First-principles data

Formula	Symmetry	Method	Shortest distance from Cd to its first shell of neighbours [Å]	Longest distance from Cd to its first shell of neighbours [Å]
Ti10CdIn	C2/m	DFT-r2SCAN	2.941	2.965